{"compound": "K2Li2SeTe", "space_group": "P4mm", "method": "v2-sregTM", "calculated widest gap near the Fermi level [eV]": 2.639, "calculated gap between filled and empty levels [eV]": 2.639}
{"compound": "NbSnS3Se", "space_group": "P3m1", "system": "P substituting for S (site 6 of 6), 1 in 18", "method": "rVV10", "substitution energy [eV]": 1.3}
{"compound": "Sc8As3SeS4", "space_group": "#166", "system": "iodine substitutional on sulfur (site 1 of 2), substitution level 1/8", "method": "HSE06", "substitution energy [eV]": 3.6}
{"compound": "Ba2SeH2", "space_group": "#164", "system": "(10-11) surface plane, 6.9 Å thin film", "method": "BLYP", "surface energy [J/m²]": 0.6}
{"compound": "InSbSe3", "system": "mercury substitutional on indium in a sheet, substitution level 1/4", "method": "PBEsol", "substitution energy [eV]": 1.2}
{"compound": "GaAl3Sb4 (gallium aluminum antimonide)", "space_group": "#156", "system": "neutral antisite antimony on the gallium sublattice, 32-atom supercell, elemental reference states", "method": "vdW-DF2", "remark": "doubtful: it includes the strain energy of another functional's geometry", "formation energy [eV]": 1.9}
{"compound": "Nb2CSi", "space_group": "#194", "system": "(11-20) surface plane, 8.0 Å thin film", "method": "r2SCAN", "mean distance to the nearest neighbour [Å]": 2.243, "distance between the film's outermost nuclei [Å]": 6.379, "shortest distance between two atoms [Å]": 2.080}
{"compound": "TiMoSiC3", "space_group": "#156", "system": "neutral missing carbon atom (site 2 of 6), 48-atom host supercell", "method": "r2SCAN", "density of states within about 0.4 eV of the Fermi level [states/eV per atom]": 0.201}